Task: estimate the PET-OMAD-S (machine-learned potential) result for Sc2CuAl [Amm2].
Answer: compression modulus 78 GPa

Task: estimate the vdW-DF2 result for ordered Sr<sub>0.5</sub>Ca<sub>0.5</sub>Br [R-3m].
Answer: lowest ω<sub>opt</sub>(Γ) (< 0 if imaginary) 36.62 cm⁻¹